Simulation summary

Si diffusion jump via O-Sn-O, with Sn occupying the Si⁴⁺ site, in SiO2/Si(110) interface model B (around site 9, ∠Si-O-Si = 130° and 122°) by r²SCAN (VASP, relaxed) → defect formation energy relative to the atom in c-Si -1.07 eV, reaction energy ΔE for the diffusion step 1.35 eV